According to PBE, SnGe4 [I-4m2] has a unit cell dimension a of 4.204 angstrom, a unit-cell edge length c of 29.75 angstrom, a crystallographic density Dx of 5.171 g/cm3, a mean NN distance of 2.562 angstrom, a d_min(Ge–first shell) of 2.525 angstrom and a largest Ge–ligand distance in the first coordination shell of 2.652 angstrom.